Calculations on YCu2Si2 in I4/mmm with PBEsol + Boltzmann transport (remark: the same calculation in r2SCAN missed its lab check) yield a phonon-limited electron mean free path at 295 K along the a axis, calculated as ρλ divided by the phonon-limited resistivity of 17.7 nm, a c-axis electron mean free path at 295 K, ρλ/ρph of 15.4 nm, an electron mean free path along [100], weighted by contribution to the current, at 295 K of 18.7 nm and a λe along c (current-weighted, T = 295 K) of 16.4 nm.

With DFT (r2SCAN), we obtain for O-deficient site (V_O) with added N close to the a-Al2O3/a-InGa3Zn2O8 interface (a-InGa3Zn2O8 side of interface 1, d = 0.3 Å) (remark: one site in one model; a metastable level in HSE06; the glass itself may hold the carrier; the same calculation in HSE06 missed its lab check) an E(+1/0) − EV, with EV of amorphous InGa3Zn2O8 of 0.89 eV.